Si(110), with one H on each top Si atom, etch step (*Si)(*SiH)2SiH + HCl(g) → (*Si)(*SiH)2SiCl + H2(g) (HCl replacing H), 1.25 nm² cell by HSE06-D3(BJ)//r2SCAN+rVV10 (remark: r2SCAN+rVV10 missed its lab check on barriers) => activation energy from the adsorbed state 1.43 eV, transition-state energy minus the sum of the isolated reactant energies 1.27 eV, E(TS) − E(adsorbed products) 1.39 eV
OH-covered amorphous SiO2 (4.1 nm⁻²), etch step (*O)SiF3 + HF(g) + H2O(g) → *OH + H2O(g) + SiF4(g) (HF breaking the last Si-O back bond, with H2O as the proton's relay; once the site has reacted with 2 HF), at a site where one Si atom starts bonded to F at 1.57, F at 1.57, F at 1.57, O at 1.59 Å, 1.45 nm² cell by HSE06-D3(BJ)//r2SCAN+rVV10 (remark: r2SCAN+rVV10 missed its lab check on barriers; one patch of a glass that a learned potential made; one site of one small amorphous model; the surface is metastable, as it has a lower form) => activation energy from the adsorbed state 0.61 eV, relative energy of the transition state, with the separated reactants as zero -0.84 eV, reverse reaction barrier with an intermediate as the initial state 0.14 eV, overall energy barrier, desorption included (largest energy rise from any state to any later state) 1.43 eV